Calculated properties

Q: What does PBEsol on r²SCAN geometries give for Cl on O's site (2.2 Å into the monoclinic HfO2(001) from the electrode's outer plane; nearest its centre are Cl at 0.0 Å, Ti at 2.4 Å and Hf at 2.4 Å) in a stack of metal-insulator-metal stack (monoclinic HfO2(001), Ti3AlC(001) electrodes) (remark: atoms' shifts narrowly missed their lab check; one small model of the interface; the stack's own moments are left out)?
A: The initial-state Ti 2p binding-energy shift caused by the defect (one atom 2.4 Å from the defect's centre) is -0.42 eV, the initial-state Hf 4f binding-energy shift caused by the defect (one atom 2.4 Å from the defect's centre) is 0.06 eV, the initial-state Hf 4f binding-energy shift caused by the defect (one atom 2.6 Å from the defect's centre) is -0.29 eV, the initial-state O 1s binding-energy shift caused by the defect (one atom 2.7 Å from the defect's centre) is -0.11 eV, the initial-state O 1s binding-energy shift caused by the defect (one atom 2.9 Å from the defect's centre, the lower in value of 2 sorts there) is -0.29 eV and the initial-state O 1s binding-energy shift caused by the defect (one atom 2.9 Å from the defect's centre, the higher in value of 2 sorts there) is 0.15 eV.